First-principles data

formula & symmetry & method & remark & energy relative to the P3221 phase [meV/atom] \\
\hline
selenium & Pbam & LDA & doubtful: it includes the strain energy of another functional's geometry & 80.15 \\
mercury telluride & P63/mmc & WC & doubtful: it includes the strain energy of another functional's geometry & 107.6 \\
silica & P6222 & MACE-MPA-0 (machine-learned potential) & - & 3.31 \\